According to HSE06 on r2SCAN geometries, Fe substituting for Si at the C core of a 90° Shockley partial in SiC (space group F-43m, No. 216) (Burgers vector 1/6⟨112⟩, line along ⟨110⟩, glide plane (111), core structure: glide set, with the double-period reconstruction, one defect per 12.3 Å of line) (remark: the same calculation in r2SCAN missed its lab check in Si) has a defect–dislocation interaction energy at EF = Eg/2 above the VBM, attraction counted as positive, charge 0 at the core and -1 in bulk of 1.26 eV, an Eb to the dislocation (q = 0, Eb > 0 attractive) of 1.41 eV and an Eb to the dislocation (q = -1, Eb > 0 attractive) of 0.74 eV.

According to dielectric-dependent r2SCAN hybrid on r2SCAN geometries, calcium interstitial at the 30° Shockley partial in Si (space group Fd-3m, No. 227) (Burgers vector 1/6⟨112⟩, line along ⟨110⟩, glide plane (111), core structure: glide set, with its core atoms paired along the line, one defect per 15.4 Å of line) (remark: the same calculation in r2SCAN missed its lab check) has an Eb to the dislocation (q = +2, Eb > 0 attractive) of 2.58 eV.

At the HSE06 on r2SCAN geometries level, Zn_i at the As core of the Lomer edge dislocation in GaAs (space group F-43m, No. 216) (Burgers vector 1/2⟨110⟩, line along ⟨110⟩, glide plane (001), core structure: 5/7 ring, one defect per 16.0 Å of line) (remark: the same calculation in r2SCAN missed its lab check in Si; may be much too strong, as the cell's other dislocations add to the shear; the crystal between the cell's cores is strongly sheared) shows a binding energy of the defect to the dislocation, positive for attraction, Fermi level 47% of the way from VBM to CBM, charge state 0 at the core vs +2 in the bulk of 1.20 eV and an Eb to the dislocation (q = 0, Eb > 0 attractive) of 1.49 eV.

At the HSE06 on r2SCAN geometries level, Al substituting for In at the P core of a 30° Shockley partial in InP (space group F-43m, No. 216) (Burgers vector 1/6⟨112⟩, line along ⟨110⟩, glide plane (111), core structure: glide set, with its core atoms paired along the line, one defect per 16.7 Å of line) (remark: the same calculation in r2SCAN missed its lab check in Si) shows an Eb to the dislocation (q = 0, Eb > 0 attractive) of 0.15 eV.